Computed values

Compound; Case; Method; Remark; Solute segregation energy, referenced to a substitutional site in bulk RuAl (negative values favour segregation) [eV]
RuAl (CsCl prototype), Σ3 (111)[1-10] symmetric tilt grain boundary, Co on Ru site; substituting for Ru 1.2 Å from the boundary plane, one solute atom per 0.62 nm²; r2SCAN; not checked against measurements; -0.15
Mn substituting for Al at the RuAl(110)/Ti-terminated TiN(111) coincidence interface; substituting on the most compressed Al site, one solute atom per 1.64 nm², matched at 13:21 surface cells, rotated by 11.3°, TiN strained by 1.7% and -1.2%; r2SCAN; "not checked against measurements; an idealized interface, with no sites tried inside the TiN"; 0.07